compound	space group	method	density of states within about 0.4 eV of the Fermi level [states/eV per atom]	shear modulus (Hill average) [GPa]	Young's modulus (Hill average) [GPa]	highest zone-centre vibration of the computed cell [cm⁻¹]	energy of mixing from LaSe and LaP in the Fm-3m structure [meV/atom]	Poisson's ratio (Hill average)
La4P3Se	Pm-3m	PBEsol	0.267	46.38	116.7	225.6	-48.32	0.258